Within PBEsol ΔSCF on r2SCAN+rVV10 geometries, an O atom (bonded to H, and to 4 Cu of the surface) of intact adsorbed OH on adsorbate-free Cu(100) (coverage 0.99 per nm²) is found to have an O 1s core-level binding energy (CLBE, Fermi-level reference, aligned to one measured peak) of 531.51 eV.
Within hybrid DFT (HSE06), C_O + H near the interface of amorphous Al2O3 on amorphous InGaZnO4 (1.2 Å into the amorphous InGaZnO4 from interface 1) (remark: one site in one model; the passivant doesn't stay bonded at the defect; its depth differs with its charge) is found to have a net spin polarization N↑ − N↓ in charge state +7 of 0.00 μ_B.
Ge at the coincidence interface of Mo(110) with Ta-terminated WC-type TaN(0001) (one solute atom per 1.05 nm², matched at 15:14 surface cells, rotated by 0.4°, TaN strained by 1.4% and -0.7%) was studied in DFT (r2SCAN) (remark: not checked against measurements; an idealized interface, with no sites tried inside the TaN; the host has moments that may be an artifact), where its free-surface segregation energy of a substitutional solute in molybdenum, segregated to the Mo fracture surface (negative if bound) equals -1.68 eV.
F⁻-mediated splitting of AlCl2(H2O)-OAl(OH)2(H2O) (Al2O3 model cluster) at its Al–O bond under aqueous conditions (3 further explicit waters, etchant at 1 mol/L, a path on which the metal first binds the new group) was studied in ωB97M-V/SMD//B3LYP-D4 (remark: this method missed its lab check; includes the metal's uptake of water; the metal may hold too few waters; forms with a further bridge, which can be much lower, were left out), where its electronic energy of the reactant complex relative to the isolated reactants equals -115.3 kJ/mol, its electronic energy of the first transition structure (Al–F formation accompanied by H transfer) measured from the reactants at infinite separation equals -82.2 kJ/mol, its INT electronic energy vs. separated reactants (non-water ligand added to metal, target bond unbroken) equals -151.3 kJ/mol, its ΔE_elec of the Al–O bond-breaking transition state TS2 vs. separated reactants equals -99.2 kJ/mol and its product complex (PC) electronic energy relative to infinitely separated reactants equals -139.8 kJ/mol.
Within HISS, low-density amorphous InGaZnO4 (5.24 g/cm³) containing one interstitial N2 molecule (remark: a learned potential made the glass; not checked against measurements; a lower hop is often missed; one hop doesn't show how mobile it is; the sites that gave a value needn't be typical) is found to have a site-to-site standard deviation of the lowest activation energy for a single N2 hop (sites beside voids, charge 0) of 1.48 eV.
Within r2SCAN+rVV10, the reaction O-H* + FeCp2 → O-Fe(C5H5)* + CpH (first ligand exchange) on α-cristobalite SiO2(101) with 4.9 single silanols per nm² (1.63 nm² cell) (remark: not checked against measurements; the path was followed in a higher electronic state) is found to have a ΔE_rxn from the separated reactants to the adsorbed products, prior to desorption of 0.48 eV and a desorption energy of the gas-phase product of 0.77 eV.
Within ωB97M-V//ωB97X-D3(BJ), gaseous CrO(OH)(OtBu) (name: (tert-butoxo)(hydroxo)oxochromium) (remark: not checked against measurements) is found to have an EA_ad of 1.79 eV.
Within PW6B95-D3(BJ)//ωB97X-D3(BJ), the reactant complex of the gas-phase ligand exchange ScCp3 + AlCl3 → ScCp2Cl + AlCpCl2 (singlet) (remark: not checked against measurements) is found to have a H(298 K) − ΣH(free reactants, 298 K) of -101.7 kJ/mol.
An ordered monolayer of the carboxylic acid C7HF5O2 (R-COOH → RCOO* + H*, R = pentafluorophenyl, H* on a surface anion) on rutile TiO2, clean (110) surface (2.09 molecules per nm², 2 per cell) was studied in r2SCAN+rVV10 on rev-vdW-DF2 geometries (remark: not checked against measurements; sensitive to the slab's thickness), where its energy of reaction per attached molecule starting from the unfunctionalised substrate and the gas (negative if downhill) equals -2.43 eV.
Within r2SCAN-D4/SMD//B3LYP-D4 with no outer waters, the aqueous conversion of [Pd(SO4)2(H2O)2]²⁻ (square planar, singlet, ligand bound by 2 sulfuryl O) to [Pd(SO4)2]²⁻ (square planar, singlet, ligand bound by 4 sulfuryl O) (balanced by liquid water; ligand, in any protonation state: sulfate) (remark: not checked against measurements) is found to have a standard ΔG at 25 °C of -5.2 kJ/mol.
Within rev-vdW-DF2, AlI adsorbed on Al-terminated D023-ZrAl3(110) is found to have a zero-point energy change on adsorption (ΔZPE) of 0.04 eV, a Bader net charge Q_ads of -0.23 e, an adsorption-induced work function change at a coverage of one adsorbate per 1.47 nm² of 0.24 eV and a highest-frequency harmonic mode of the adsorbate of 374 1/cm.
a parallel bilayer of MoSi2N4 in AbBcBbA AbBcBbA stacking (under a vertical pressure of 8 GPa, sites lettered from the bottom, anions in capitals) was studied in r2SCAN+rVV10 (remark: not checked against measurements), where its energy (enthalpy) relative to AbBcBbA BcCaCcB stacking equals 216.98 meV per unit cell and its interlayer separation measured between the facing planes of atoms equals 2.997 Å.
Within r2SCAN on r2SCAN+rVV10 geometries, O-substituted 2H-MoSe2 (P63/mmc, 6.25% of the Se sublattice, 2.0×10²¹ dopants/cm³) (bulk layered crystal, periodic array of neutral dopants, at the undoped r2SCAN+rVV10 lattice, no spin-orbit coupling) (remark: not checked against measurements) is found to have a VBM shift upon doping, with host-core alignment of 0.167 eV, a band-unfolding weight of the VBM state of 82 %, an O contribution to the valence band maximum of 8.4 %, a conduction-band shift ΔEc relative to the undoped crystal, aligned at the host cores of 0.113 eV, a band-unfolding weight of the CBM state of 85 % and a fraction of the conduction band edge state on oxygen of 1.2 %.
Within r2SCAN+rVV10, the reaction Al-O + HCl → Al-Cl + H-O of one molecule with one Al-O bond in amorphous HfAl2O5 (at one 1.99 Å bond picked for a low transition state, with the attacked Al bonded to 5 O, and the leaving O to 2 Al and 1 Hf at angles of 86° and 130° to the bond, in the product) (remark: a learned potential made the glass; other bonds change too; the molecule falls apart with no barrier) is found to have a net Bader charge of the aluminum atom under attack of 2.49 e, a QTAIM charge of the leaving O atom of -1.40 e, a Bader charge q of the Cl from the incoming molecule of -0.77 e and a Bader charge on the transferred H atom of 0.65 e.
dissociative attachment of an electron to the isolated 1:1 tetrahydrofuran adduct of Co(CO)(NO) to give the Co(CO)(NO)⁻ anion and free THF (thf: tetrahydrofuran) was studied in B2GP-PLYP-D3(BJ)//ωB97X-D3(BJ) (remark: not checked against measurements), where its thermochemical threshold Eth(0 K) equals -0.76 eV.
Nb on Al's site in α-Al2O3 (R-3c) (net spin 1 μB at charge +1 and 2 μB at charge 0) was studied in hybrid DFT (HSE06), where its (0/+1) charge transition level above the VBM equals 4.73 eV and its (0/+1) charge transition level below the CBM equals 3.38 eV.